Compound & Space group & Functional & Magnetic moment [μB/atom] \\
\hline
NaCaTiV3Co4Sb6 & Pm & r²SCAN & 0.00 \\
perovskite manganese titanate & - & r2SCAN+U & 0.00 \\
rhombohedral NaMo3N4 & R3m, rhombohedral & GGA-PBEsol & 0.00 \\
ZnTeO4 & P2/c & r²SCAN & 0.00 \\